{"compound": "titanium sesquioxide", "space_group": "C2/c", "system": "(1 0 -1) face, on: cation", "method": "r2SCAN+U", "CO adsorption energy at a metal or metalloid cation site [eV]": -0.81, "H2O adsorption energy at a metal or metalloid cation site [eV]": -1.10, "E_ads(CO) − E_ads(H2O) on a metal or metalloid ion [eV]": 0.28}